DFT results

crystal & system & method & remark & result \\
\hline
low-cristobalite SiO2(101) (single-silanol coverage: 4.9 nm⁻²) & band of the torsion of OH bonded to Hf (one mode per cell) at the reacting site before the step Hf-O-H* + HfCl4 → Hf-O-HfCl3* + HCl (earlier: HfCl4 binds at O-H and loses Cl as HCl, then H2O replaces the grafted group's Cl with OH, releasing HCl (three times)), A_cell = 1.6 nm² & PBEsol & such values missed their lab check in r2SCAN+rVV10; less sure, as it couples to atoms that were held & harmonic wavenumber 419 cm⁻¹ \\
InGaZnO4 in the amorphous phase & O atom (bonded to 1 In, 1 Ga and 1 Zn; 3.04 Å from the defect) at an O vacancy (charge 0; the missing O was bonded to 1 In, 1 Ga and 1 Zn; nearest metals Ga at 1.7 Å, Zn at 1.8 Å, In at 2.4 Å, Zn at 3.2 Å and In at 3.4 Å) & HSE06 on r2SCAN geometries & such values missed their lab check; a learned potential made the glass; the sign means little, as η is near 1 & ¹⁷O C_Q -5.66 MHz \\
deposition of solid Ru from gaseous RuO4 and HCOOH by RuO4 + 4 HCOOH → Ru + 4 CO2 + 4 H2O, with all other species gaseous & - & RPBE//rev-vdW-DF2 & this method missed its lab check, putting depositions too far uphill & reaction energy (electronic) -6.45 eV; thermodynamic driving force as ΔG of reaction at 200 °C, each gas at 1 bar -8.34 eV; thermodynamic driving force as ΔG of reaction at 300 °C, each gas at 1 bar -8.73 eV; thermodynamic driving force as ΔG of reaction at 400 °C, each gas at 1 bar -9.12 eV \\